| Crystal | Symmetry | Case | Functional | Lattice constant a [Å] | Lattice constant c [Å] | Mean distance from the doped site to its 3 nearest neighbours [Å] | Change in volume per atom [%] |
|---|---|---|---|---|---|---|---|
| Ba2LaTaO6 | R-3 | Y substituting for Ba, 7.14% Y | r2SCAN | 6.138 | 14.76 | 2.330 | -0.897 |